Calculations on a nanosheet of germanium monosulfide (in-plane uniaxial ε = +1.2%, ⊥ shortest lattice translation) with PET-OMAD-S (machine-learned potential) (remark: without LO-TO splitting) yield a maximum zone-center phonon frequency (no LO-TO splitting) of 332 cm⁻¹.
With DFT-PBEsol, we obtain for HfPt6Si6 [P6/mmm] (under an applied pressure of 5 GPa) (remark: doubtful) a near-Fermi-level density of states (DOS, window half-width ≈ 0.4 eV) of 0.446 states/eV per atom.
With LAK, we obtain for PtCoO2 delafossite (remark: doubtful) a near-Fermi-level density of states (DOS, window half-width ≈ 0.2 eV) of 0.114 states/eV per atom.
With EAM (force field), we obtain for AlCo [R-3m] (remark: doubtful: it relaxed to a cell whose proportions differ from the given one's by over 8%; without LO-TO splitting) a maximum zone-center phonon frequency (no LO-TO splitting) of 310 cm⁻¹.
With MACE-MPA-0 (machine-learned potential), we obtain for PbHgTe2 [R-3m] (under an applied pressure of 1 GPa) a mean atomic volume of 31 Å^3/atom.
Calculations on Au2CuInBi [P3m1] with DFT-PBE yield a near-Fermi-level density of states (DOS, window half-width ≈ 0.2 eV) of 0.383 states/eV per atom.
With r2SCAN+D3(BJ), we obtain for zirconium tetrachloride [P2/c] (remark: doubtful) a conduction-band effective mass of 3.11 m_e.
Calculations on Pb2ZrTiO6 [Fm-3m] with GW (G₀W₀@PBEsol) yield a calculated E_g (direct) of 2.761 eV.
Calculations on TiSnS4 [I-4] (+3% uniaxial strain along [001], other dimensions held) with GW (G₀W₀@PBE) yield a calculated electronic band gap of 2.1 eV.
Calculations on SrHfNi4Si4 [C2/m] with MACE-MPA-0 (machine-learned potential) yield a bulk modulus B of 121 GPa.
With PBE0@PBE, we obtain for Ge2Y2Te5 [P-3m1] a calculated E_g (direct) of 1.921 eV.
Calculations on Co2NiGaN [P4/mmm] with PET-OMat-S (machine-learned potential) yield a Hill shear modulus of 66.60 GPa, a VRH Young's modulus of 179.4 GPa, a C11 of 345.7 GPa, a C12 of 113.6 GPa, a C13 of 128.0 GPa and a C33 of 329.4 GPa.
With DFT (LDA), we obtain for AlGaN2 [P3m1] ([1-100] axis strained uniaxially by -0.5%) a direction-averaged hole mass m_h (harmonic mean) of 0.638 m_e, an E(ε) − E(0) of 0.264 meV per atom and a σ_uniaxial (tensile > 0) of -1.581 GPa.
With PBE+D3(BJ), we obtain for HgCdSeTe [Pmm2] (lattice parameters set to HgZnSeTe values) a lowest Γ-point phonon frequency excluding acoustic modes (imaginary reported as negative) of -38.72 cm⁻¹.
With r2SCAN+rVV10, we obtain for W2Mo2Te5SSe2 [Cm] (-2.4% biaxial strain in the (100) plane) (remark: doubtful) a direction-averaged hole mass m_h (harmonic mean) of 0.758 m_e and an E(ε) − E(0) of 16.30 meV per atom.
Calculations on KBiO2 [R-3m] (at 7.5 GPa) with r2SCAN+D3(BJ) yield a conduction-band effective mass of 0.35 m_e.
With WC, we obtain for tin [Pm-3m] an average Fermi velocity of 13.42 10⁵ m/s.
With DFT-PBEsol, we obtain for Pt2ZnCoO4 [P2/m] ((100) in-plane biaxial strain of -3%) a d_max from Co to its first coordination shell of 1.866 Å and a lattice strain Δd/d_0 of the (100) planes of 3.334 %.
Calculations on YSc4InN6 [C2/m] with LAK yield a calculated E_g (direct) of 2.034 eV.
With DFT-PBE, we obtain for hcp palladium [P63/mmc] a near-Fermi-level density of states (DOS, window half-width ≈ 0.2 eV) of 2.425 states/eV per atom.
With GFN1-xTB (tight binding), we obtain for ReWMo2S8 [P-6m2] (remark: doubtful: it relaxed to a cell whose proportions differ from the given one's by over 8%; without LO-TO splitting) a maximum zone-center phonon frequency (no LO-TO splitting) of 437 cm⁻¹.
With DFT (r2SCAN), we obtain for HfZrTi2Se8 [C222] ((010) in-plane biaxial strain of -1.5%) a d_max from Ti to its first coordination shell of 2.572 Å and a lattice strain Δd/d_0 of the (010) planes of 1.606 %.
With DFT-PBEsol, we obtain for LaNiAl2 [Cmmm] (+1.5% biaxial strain in the (001) plane, other dimensions held) a calculated electronic band gap of 0.0 eV.
With DFT-PBE, we obtain for ZnHfO3 [R3c] (remark: doubtful: it includes the strain energy of another functional's geometry) a heat of formation of -2.7 eV per atom.